Computed values

| crystal | space group | system | method | remark | result | measured |
|---|---|---|---|---|---|---|
| cubic Rh2CuSi | Fm-3m | manganese-on-copper substitution, 1 in 8 | r²SCAN+rVV10 | - | average DOS within approximately ±0.4 eV of the Fermi level 0.369 states/eV per atom; spin polarization ratio near the Fermi energy -0.49 %; net magnetic moment of the simulation cell (spin only) 5.163 μB; largest atomic spin magnetic moment 3.912 μB | - |
| orthorhombic TiW | Cmme | (0 1 0) facet, 9.1 Å film | TASK | - | E_vac − EF 4.31 eV | - |
| orthorhombic Sc7As2Te2 | Imm2 | neutral tellurium monovacancy (7-fold site), 33-atom cell, from the pure elements | r²SCAN | - | E_form 3.99 eV | - |
| SiBiTe3 | - | neutral silicon-on-bismuth antisite in a sheet, 30-atom cell | HISS | - | electron affinity χ 5.06 eV | - |
| Cd2Zn3Te5 | R3m | Se substituting for Te (site 4 of 5), 1 in 20 | HSE06 | - | calculated max. energy gap near EF 1.595 eV; calculated E_LUMO − E_HOMO 1.595 eV | Cd0.4Zn0.6Te (alloy, zinc blende, F-43m): optical gap = 1.7 eV (film, direct; thermally evaporated, annealed at 400 C in Ar, UV-VIS-NIR spectroscopy) |
| c-trizirconium tetranitride | - | lead-on-zirconium substitution, 1 in 12 | evGW0@r²SCAN | - | calculated max. energy gap near EF 0.594 eV; calculated E_LUMO − E_HOMO 0.594 eV | undoped Zr3N4 (cubic (c-Zr3N4), I-43d): band gap = 1.6 eV |
| tetragonal MgCu2GeO4 | I-4 | - | r²SCAN | - | volume per atom 11.8 Å³/atom | - |
| PtPd8 | I4/mmm | (001) surface, 7.8 Å film | HSE06 | - | average DOS within approximately ±0.2 eV of the Fermi level 1.118 states/eV per atom | - |
| tetragonal AcZnPO | P4/nmm | silicon-on-phosphorus substitution, 1 in 8 | optB88-vdW | doubtful: it includes the strain energy of another functional's geometry | substitutional energy 1.81 eV | - |
| monoclinic Ba3NF3 | P21/m | (0 1 0) facet, 4.0 Å film | HISS | - | calculated min. direct gap 1.899 eV | - |
| tetragonal Rb2VF2Br4 | I4/mmm | - | LDA+U | - | largest atomic spin magnetic moment 1.042 μB | - |
| tetragonal MoCu | P4/mmm | - | PBEsol | - | average DOS within approximately ±0.2 eV of the Fermi level 0.693 states/eV per atom; avg. Fermi velocity vF 5.653 10⁵ m/s | - |